Calculated properties

Compound & Symmetry & Theory & Result \\
\hline
GaRhZr$_4$ & I422 & HSE12 & DOS within ~0.2 eV of E$_F$ 0.523 states/eV per atom \\
Pd$_2$Ta & I4/mmm & r²SCAN+SOC & DOS within ~0.2 eV of E$_F$ 0.450 states/eV per atom; mean Fermi speed 4.399 10⁵ m/s \\